Formula  Symmetry  Theory  Mean interband ε2 from 800 to 2500 nm
Sc2Fe3Sn  #194  r²SCAN  42